Simulation summary

Crystal; Case; Functional; Remark; E_vac − E_CBM [eV]
BiSbSe2Te; sheet, +3% biaxial strain in its plane; PBEsol; -; 5.1
MoS2; sheet; r²SCAN; -; 4.4
Ga4N3Cl3; sheet; LDA; doubtful; 4.5
Zr2S3Se; sheet, -0.8% biaxial strain in its plane; HSE06; -; 5.5